{"compound": "CaYRh2", "space_group": "#123", "method": "r²SCAN", "unscreened Drude ħω_p [eV]": 5.87, "lowest of the three principal unscreened plasma energies [eV]": 5.82, "lowest volume plasmon energy Ep [eV]": 10.55, "LSPR quality factor −ε′/ε″ (λ = 633 nm)": 0.60, "solar energy absorption of an opaque layer [%]": 38, "light transmittance τv of a 10 nm layer [%]": 42}
{"compound": "Ti6Si2B", "space_group": "P-62m", "method": "r²SCAN", "remark": "metallic, and in good metals electrons carry most of the heat", "carrier thermal conductivity at 300 K according to the Wiedemann–Franz law [W/(m K)]": 26, "K/G": 1.41, "longitudinal sound velocity vL [km s⁻¹]": 8.27, "S-wave velocity VS [km s⁻¹]": 5.00, "Debye velocity [km s⁻¹]": 5.52, "θD [K]": 673, "minimum lattice thermal conductivity κ_min [W/(m K)]": 1.7}
{"compound": "C12H6N4", "space_group": "#15", "method": "r2SCAN+SOC", "SOC-induced valence-band spin splitting [meV]": 0.00, "valence-band spin-splitting constant [eV Å]": 0.00, "magnitude of the conduction-band spin splitting [meV]": 0.00, "spin-splitting coefficient α for conduction electrons [eV Å]": 0.00}
{"compound": "LaPt4Ga6", "space_group": "#187", "method": "r²SCAN", "formation enthalpy [eV per atom]": -0.84}
{"compound": "Ba2CaAl2Ge2", "space_group": "#71", "method": "r²SCAN", "Ba 5d partial density of states at the Fermi level per eV per Ba atom": 0.44, "Ca 3d partial density of states at the Fermi level per eV per Ca atom": 0.38, "Al 3p partial density of states at the Fermi level per eV per Al atom": 0.22, "Ge 4s partial density of states at the Fermi level per eV per Ge atom": 0.005, "Ge 4p partial density of states at the Fermi level per eV per Ge atom": 0.096}
{"compound": "KLiNp2Cl8", "space_group": "#2", "method": "r2SCAN+U", "average K Bader charge [e]": 0.86, "average Li Bader charge [e]": 0.93, "average Np Bader charge [e]": 2.12, "average Cl Bader charge [e]": -0.75}
{"compound": "La2IrO5", "space_group": "#87", "method": "r²SCAN", "shear elastic modulus [GPa]": 61.2, "tensile modulus [GPa]": 160, "transverse contraction ratio": 0.30, "mass per unit volume [g cm⁻³]": 7.60, "B [GPa]": 132, "AU": 0.25}
{"compound": "Bi12FeO20", "space_group": "#23", "method": "r2SCAN+U", "n(O 2p) per atom summed over filled states": 5.0, "normalized first moment of the occupied O 2p projected density of states about the VBM [eV]": -2.54}
{"compound": "RaMgBiH", "space_group": "#156", "method": "r2SCAN+rVV10", "effective mass of holes in the a–b plane [m₀]": 0.53, "c-axis hole effective mass [m₀]": 4.8}
{"compound": "ZrCu3Si2", "space_group": "#12", "method": "r²SCAN", "n(Zr 4d) per atom summed over filled states": 3.3, "EF-referenced center of mass of the occupied Zr 4d partial DOS [eV]": -2.56, "n(Cu 3d) per atom summed over filled states": 9.7, "EF-referenced center of mass of the occupied Cu 3d partial DOS [eV]": -3.87, "n(Si 3p) per atom summed over filled states": 3.3, "EF-referenced center of mass of the occupied Si 3p partial DOS [eV]": -4.04}
{"compound": "La2Pd4GaP3", "space_group": "P-4m2", "method": "r²SCAN", "colour parameter L*": 70, "CIELAB a* (+ red, − green)": 4, "CIELAB b*": -1, "colour coordinate C* (CIELAB)": 4}
{"compound": "TlPdTe", "space_group": "#12", "method": "r2SCAN+rVV10", "Tl 6s partial density of states at the Fermi level per eV per Tl atom": 0.094, "Tl 6p partial density of states at the Fermi level per eV per Tl atom": 0.27, "Pd 4d partial density of states at the Fermi level per eV per Pd atom": 0.14, "Te 5s partial density of states at the Fermi level per eV per Te atom": 0.018, "Te 5p partial density of states at the Fermi level per eV per Te atom": 0.27}
{"compound": "Pd4Cu3Si", "space_group": "I4/mmm", "method": "r²SCAN", "electronic density of states at the Fermi level N(EF) [per eV per atom]": 0.30}
{"compound": "CsOsNbO6", "space_group": "Imma", "method": "r²SCAN", "formation enthalpy [eV per atom]": -2.03}
{"compound": "La6Bi2SbSe3", "space_group": "#12", "method": "r2SCAN+rVV10", "average La Bader charge [e]": 1.56, "average Bi Bader charge [e]": -1.59, "average Sb Bader charge [e]": -1.69, "average Se Bader charge [e]": -1.48}
{"compound": "Mg2CoH5", "space_group": "#107", "method": "r²SCAN", "electron mass m* in the basal (ab) plane [m₀]": 0.82, "me*[001] [m₀]": 0.43}